{"compound": "Nb4Mo8Ir3Rh", "space_group": "Cm, no. 8", "method": "DFT-r2SCAN", "ρ [g/cc]": 11.90, "average distance from each atom to its closest neighbor [Å]": 2.576, "lattice constant a [Å]": 10.06, "lattice constant b [Å]": 10.03, "lattice parameter c [Å]": 7.085, "conventional-cell β [°]": 134.8}
{"compound": "K2AuI2Br3", "space_group": "P1, no. 1", "method": "DFT-HSE06", "ρ [g/cc]": 4.026, "average distance from each atom to its closest neighbor [Å]": 2.821, "lattice constant a [Å]": 6.627, "lattice constant b [Å]": 7.160, "lattice parameter c [Å]": 8.015, "⟨d_NN⟩ for I [Å]": 2.891}
{"compound": "Y5AgSe3S", "space_group": "Cm, no. 8", "method": "DFT-r2SCAN", "ρ [g/cc]": 5.714, "average distance from each atom to its closest neighbor [Å]": 2.834, "lattice constant a [Å]": 13.65, "lattice constant b [Å]": 4.006, "lattice parameter c [Å]": 10.09, "conventional-cell β [°]": 120.1}
{"compound": "In3GaScAlP6", "space_group": "C2, no. 5", "method": "DFT-HSE06", "ρ [g/cc]": 3.899, "average distance from each atom to its closest neighbor [Å]": 2.440, "lattice constant a [Å]": 5.777, "lattice constant b [Å]": 17.42, "lattice parameter c [Å]": 5.688, "conventional-cell β [°]": 90.00}
{"compound": "Cd2ZnHg3S5Te", "space_group": "P1, no. 1", "method": "DFT-HSE06", "ρ [g/cc]": 6.240, "average distance from each atom to its closest neighbor [Å]": 2.499, "lattice constant a [Å]": 6.851, "lattice constant b [Å]": 7.253, "lattice parameter c [Å]": 7.256, "mean nearest-neighbour (NN) distance of zinc for a coordination number of 4 [Å]": 2.428}
{"compound": "V2MnSn3Si3", "space_group": "C2, no. 5", "method": "DFT-PBEsol", "ρ [g/cc]": 7.096, "average distance from each atom to its closest neighbor [Å]": 2.638, "lattice constant a [Å]": 4.841, "lattice constant b [Å]": 8.446, "lattice parameter c [Å]": 6.836, "conventional-cell β [°]": 90.42}
{"compound": "Zr3TiVAg", "space_group": "I4/mmm", "method": "DFT-PBEsol", "remark": "doubtful", "ρ [g/cc]": 7.060, "average distance from each atom to its closest neighbor [Å]": 2.888, "lattice constant a [Å]": 4.574, "lattice parameter c [Å]": 21.60, "mean nearest-neighbour (NN) distance of titanium for a coordination number of 12 [Å]": 2.993, "mean nearest-neighbour (NN) distance of vanadium for a coordination number of 12 [Å]": 2.993}
{"compound": "Lu2Cu2Co2As3P", "space_group": "C2, no. 5", "method": "DFT-r2SCAN", "ρ [g/cc]": 9.244, "average distance from each atom to its closest neighbor [Å]": 2.415, "lattice constant a [Å]": 5.514, "lattice constant b [Å]": 9.955, "lattice parameter c [Å]": 5.567, "conventional-cell β [°]": 90.46}
{"compound": "LaCoB2", "space_group": "Cc, no. 9", "method": "DFT-r2SCAN", "ρ [g/cc]": 6.041, "average distance from each atom to its closest neighbor [Å]": 2.021, "lattice constant a [Å]": 5.760, "lattice constant b [Å]": 5.760, "lattice parameter c [Å]": 7.433, "conventional-cell β [°]": 101.9}
{"compound": "Cs4Au2AsP", "space_group": "Amm2, no. 38", "method": "DFT-HSE06", "ρ [g/cc]": 5.841, "average distance from each atom to its closest neighbor [Å]": 3.055, "lattice constant a [Å]": 6.814, "lattice constant b [Å]": 11.07, "lattice parameter c [Å]": 7.778, "mean nearest-neighbour (NN) distance of arsenic for a coordination number of 2 [Å]": 2.512}
{"compound": "Ti6SnPb", "space_group": "Amm2, no. 38", "method": "DFT-r2SCAN", "ρ [g/cc]": 7.035, "average distance from each atom to its closest neighbor [Å]": 2.822, "mean nearest-neighbour (NN) distance of tin for a coordination number of 12 [Å]": 2.956, "mean nearest-neighbour (NN) distance of lead for a coordination number of 12 [Å]": 2.963}
{"compound": "IrPt3B8", "space_group": "Fmm2", "method": "DFT-r2SCAN", "ρ [g/cc]": 12.08, "average distance from each atom to its closest neighbor [Å]": 1.915, "lattice constant a [Å]": 6.221, "lattice constant b [Å]": 9.450, "lattice parameter c [Å]": 8.080, "mean nearest-neighbour (NN) distance of iridium for a coordination number of 8 [Å]": 2.224}
{"compound": "Mg3Zn4Cd2Se9", "space_group": "Cm, no. 8", "method": "DFT-r2SCAN", "ρ [g/cc]": 4.663, "average distance from each atom to its closest neighbor [Å]": 2.499, "lattice constant a [Å]": 7.180, "lattice constant b [Å]": 12.43, "lattice parameter c [Å]": 10.14, "conventional-cell β [°]": 90.12}
{"compound": "Ni4Co8PdPt3", "space_group": "P3m1, no. 156", "method": "DFT-PBEsol", "ρ [g/cc]": 12.26, "average distance from each atom to its closest neighbor [Å]": 2.454, "lattice constant a [Å]": 5.170, "lattice parameter c [Å]": 8.180, "mean nearest-neighbour (NN) distance of palladium for a coordination number of 12 [Å]": 2.620, "mean nearest-neighbour (NN) distance of platinum for a coordination number of 12 [Å]": 2.616}
{"compound": "PdNi2RhO6", "space_group": "R3", "method": "DFT-r2SCAN", "ρ [g/cc]": 6.984, "average distance from each atom to its closest neighbor [Å]": 1.981, "lattice constant a [Å]": 5.044, "lattice parameter c [Å]": 13.68, "mean nearest-neighbour (NN) distance of nickel for a coordination number of 6 [Å]": 2.013}
{"compound": "Ba3Rh3CuIr2Sn6", "space_group": "F222, no. 22", "method": "DFT-r2SCAN", "ρ [g/cc]": 8.539, "average distance from each atom to its closest neighbor [Å]": 2.783, "lattice constant a [Å]": 6.347, "lattice constant b [Å]": 11.53, "lattice parameter c [Å]": 19.99, "mean nearest-neighbour (NN) distance of iridium for a coordination number of 4 [Å]": 2.628}